First-principles data

r²SCAN predicts that RuNa$_{2}$SbO$_{6}$ in R-3 has a formation energy of -1.60 eV atom⁻¹.

r²SCAN predicts that AlCo$_{2}$W$_{3}$ in P4/mmm has a magnetic moment per atom of 0.00 Bohr magnetons per atom.

r2SCAN+rVV10 gives VNbS$_{3}$ in P6$_{3}$22 a calculated band-gap energy of 0.08 eV.

r2SCAN+rVV10 predicts that NiSc2Se5 in P-3 has a mass density of 5.07 g cm⁻³, an energy above the convex hull of competing phases of 88 meV/atom, a cohesive energy of 4.63 eV atom⁻¹ and a density of states at the Fermi level of 0.19 per eV per atom.

PBEsol gives Pd$_{3}$CoS in R-3c a K$_{0}$ of 189 GPa.

r²SCAN predicts that Ag$_{2}$Mo$_{3}$Si$_{5}$ in P4mm has a mass density of 7.48 g cm⁻³, an energy above the convex hull of competing phases of 45 meV/atom, a cohesive energy of 4.92 eV atom⁻¹ and a density of states at the Fermi level of 0.16 per eV per atom.

r2SCAN+U predicts that TiGeMoO$_{6}$ in Pc has a formation energy of -2.39 eV atom⁻¹.

r²SCAN predicts that NiCo$_{4}$La in P-6m2 has a mass density of 8.27 g cm⁻³, an energy above the convex hull of competing phases of 107 meV/atom, a cohesive energy of 4.56 eV atom⁻¹ and a density of states at the Fermi level of 0.70 per eV per atom.

r²SCAN predicts that CoScB$_{4}$ in Cmmm has a formation energy of -0.65 eV atom⁻¹.

r²SCAN gives LaHfO in P3 a formation energy of -1.98 eV atom⁻¹.

G0W0@HSE06 with spin-orbit coupling predicts that Y3HfPt4PbBi3 in P-42m has an E$_{inv}$ (G0W0, negative for inverted bands) of -0.46 eV, a classification margin from one-shot GW of 0.05 eV and a persistent inversion energy in the single-shot GW approximation of 0.00 eV.

r2SCAN+U+rVV10 predicts that Mn3Si4O12 in P-1 has a K$_{0}$ of 76 GPa.

r2SCAN+rVV10 gives Bi$_{2}$PdMg in P3m1 a mass density of 9.06 g cm⁻³, an energy above the convex hull of competing phases of 53 meV/atom, a cohesive energy of 3.15 eV atom⁻¹ and a density of states at the Fermi level of 0.54 per eV per atom.

r²SCAN gives NiVSi in Pnma a mass density of 6.25 g cm⁻³, an energy above the convex hull of competing phases of -51 meV/atom, a cohesive energy of 5.28 eV atom⁻¹ and a density of states at the Fermi level of 0.24 per eV per atom.

r2SCAN+U gives V$_{3}$CrO$_{8}$ in P-1 a mean atomic volume of 11.4 Å3/atom.

r2SCAN+rVV10 gives RuBiO$_{5}$ in P2$_{1}$ a formation energy of -0.95 eV atom⁻¹.